Ru(0001) (clean surface), reaction Ru(PhEt)(Et-chd) → Ru(PhEt)* + Et-chd* (Ru(PhEt)(Et-chd) = (1-ethyl-1,4-cyclohexadiene)(ethylbenzene)ruthenium), 1.01 nm² cell by r2SCAN+rVV10 (remark: not checked against measurements) → final-state energy with products adsorbed, relative to reactants at infinite separation -4.92 eV
MoO* dissociation to Mo* and O* on the Mo(321) surface by RPBE//rev-vdW-DF2 (remark: this method puts whole depositions too far uphill) → ΔrE for separately adsorbed species 0.22 eV
formation of C2H6* and Zn* from Zn(C2H5)* and H* on Cu(111) by rev-vdW-DF2 (remark: this method puts whole depositions too far uphill) → ΔrE for separately adsorbed species -0.33 eV
amorphous Al2O3 with 7.2 OH per nm², reaction O-H* + MoCl5 → O-MoCl4* + HCl at a full inhibitor layer of acetylacetone (enol) (bound by Hacac + OH* → C5H7O2* + H2O; 3.6 per nm²), 1.11 nm² cell by optB88-vdW//r2SCAN+rVV10 (remark: not checked against measurements; a surface atom is drawn up, over an unknown barrier; one patch of a glass that a learned potential made; the slab has a lower form) → final-state energy with products adsorbed, relative to reactants at infinite separation -0.58 eV, energy of the separated products relative to the separated reactants -0.31 eV
CH2CC(O)CCHCHC* + O* → CHCC(O)CCHCHC* + OH* step on the (111) surface of Ir by RPBE//rev-vdW-DF2 (remark: not checked against measurements) → ΔrE for separately adsorbed species 0.09 eV
the reaction Rh(acac)(cod)* + O* → Rh(cod)* + CH3C(O)2CHC(CH3)O* on Rh(111), acac: acetylacetonate, cod: 1,5-cyclooctadiene by RPBE//rev-vdW-DF2 (remark: this method puts whole depositions too far uphill) → ΔrE for separately adsorbed species 0.32 eV
dissociation of adsorbed BO into adsorbed B and O on the Ru/Si-terminated (110) surface of CsCl-type RuSi by r2SCAN+rVV10//rev-vdW-DF2 (remark: not checked against measurements) → ΔrE for separately adsorbed species 1.15 eV
splitting of chemisorbed CH2NH2 into adsorbed CHNH2 and a hydrogen adatom on Al-terminated Al3Ta(110) by r2SCAN+rVV10//rev-vdW-DF2 (remark: not checked against measurements) → ΔrE for separately adsorbed species 1.12 eV